Pb4SSe2Te (R3m), at 4 GPa / mBEEF / theoretical smallest direct gap 0.590 eV